Calculated properties

| formula | case | method | remark | ⟨d⟩ of the stretching bonds [Å] |
|---|---|---|---|---|
| α-cristobalite SiO2(101) with 4.9 single silanols per nm² | band of the Hf-O stretch of O bonded to C and Hf (2 modes per cell) at the reacting site after the step O-H* + Hf(OMe)4 → O-Hf(OMe)3* + MeOH, 1.6 nm² cell | PBEsol | the product may have lower forms | 1.960 |